When sulfur at an interstitial site (S_i) in tungsten monocarbide (space group P-6m2) (host C forced off its site and replaced there by S, exposed to 1 bar H2S + 1 bar H2, compound formation suppressed) is calculated with r2SCAN (remark: not checked against measurements), the log₁₀ solubility of S (S/host atomic ratio) at 100 °C is -85.6, the log₁₀ solubility of S (S/host atomic ratio) at 400 °C is -48.6 and the log₁₀ solubility of S (S/host atomic ratio) at 800 °C is -31.3.